Within PBEsol on HSE06 geometries, B_Si–Mnᵢ in diamond cubic silicon (charge 0, spin 2, about Cs symmetry, nucleus: Mn with 1 B at 2.25 Å and 9 Si at 2.41 to 2.81 Å, part of the defect and with the most spin) is found to have an integrated spin magnetization in the atom's Voronoi volume of 2.974 electrons.
Ge-H bond cleavage in Ge(GeH₃)₂(SiH₃)-H (SiGe cluster model) by aqueous HF₂⁻ (3 additional explicit water molecules, 1 M etchant, direct pathway without adduct formation) was studied in B3LYP-D4/C-PCM (remark: this method missed its lab check; ωB97M-V's barriers for Ge and SiGe are far above those from measured etch rates), where its Gibbs energy change at 25 °C on going from the structure at the foot of the ωB97M-V barrier to the one at its top equals 139.1 kJ/mol.
Within r²SCAN+rVV10, a C atom (bonded to 2 H, and to 2 Ru and Al of the surface) of intact adsorbed CH2 on bare RuAl(110) surface (adsorbate coverage of 1.00 per nm²) is found to have a smallest bonded C–H distance of 1.10 angstrom, a length of the longest carbon–hydrogen bond of 1.11 angstrom, a r(C_ads–Ru_surf) of 2.09 angstrom, a r(C_ads–Al_surf) of 2.19 angstrom and a z coordinate relative to the highest non-hydrogen atom of the slab without adsorbate of 1.5 angstrom.
CH3C(CH)OH adsorbed on Ir(111) was studied in optB88-vdW//rev-vdW-DF2 (remark: the same calculation in rev-vdW-DF2 missed its lab check; some starts fell apart, so it may be short-lived), where its ΔE_form with CH₄, H₂O and H₂ gases as the energy reference equals 2.29 eV.
La on Al's site in alpha-Al2O3 (space group R-3c) (charge +2, spin 1, about C1 symmetry, nucleus: O with 3 Al at 1.87 to 1.95 Å, 1 O at 2.12 Å and 1 La at 2.22 Å, 2.12 Å from the atom with the most spin) was studied in hybrid DFT (HSE06), where its Fermi contact hyperfine coupling a_iso of ¹⁷O equals -35.6 MHz, its oxygen-17 anisotropic hyperfine constant b, defined by A∥ = a + 2b equals -27.9 MHz, its ¹⁷O quadrupolar coupling constant C_Q equals -4.82 MHz, its nuclear quadrupole coupling asymmetry η equals 0.37, its integrated spin magnetization in the atom's Voronoi volume equals 0.327 electrons and its integrated s spin density inside the atomic PAW sphere equals 0.011 electrons.
a single Mo adatom on the Cu(100) surface whose outermost layer is one-quarter Ru was studied in DFT-PBEsol (remark: the added element's arrangement is assumed), where its adatom–Ru bond length (shortest) at the lowest-barrier diffusion transition state equals 2.20 angstrom, its transition-state height above the clean surface's topmost atom, for the lowest-barrier hop equals 1.35 angstrom, its Bader charge in the transition state (TS) of the easiest hop equals 0.49 e and its unsigned Hirshfeld spin moment of the adatom in the transition state for the easiest hop equals 0.71 μB.
A Ga atom (bonded to 4 O; 2.96 Å from the defect) at an O vacancy holding one H (charge +1; as H on metal; the missing O was bonded to 2 In and 1 Zn; nearest metals Zn at 1.9 Å, In at 2.1 Å, In at 2.3 Å, Ga at 3.2 Å and Ga at 3.3 Å) in amorphous InGaZnO₄ cooled from the melt at 270 K/ps was studied in DFT (r2SCAN) (remark: such values missed their lab check; a learned potential made the glass), where its nuclear quadrupole coupling constant C_Q of ⁷¹Ga equals -13.9 MHz and its asymmetry parameter of the nuclear quadrupole interaction equals 0.57.
A C atom (in C8H19N2OW; bonded to N and 3 C; one of 2 alike) of the adsorbed product of the step O-W(NtBu)2(NMe2)* + H2O → O-W(NtBu)2(OH)* + HNMe2 (earlier: W(NtBu)2(NMe2)2 binds at O-H and loses NMe2 as HNMe2) on α-cristobalite SiO₂(101) surface with 4.9 single silanol groups per nm² (adsorbate coverage of 0.61 per nm²) was studied in PBEsol ΔSCF on r²SCAN+rVV10 geometries (remark: not checked against measurements; the product may have lower forms), where its core-level C 1s binding-energy shift (relative to C bonded to N and 3 C in gaseous W(NtBu)2(NMe2)2) equals 0.12 eV.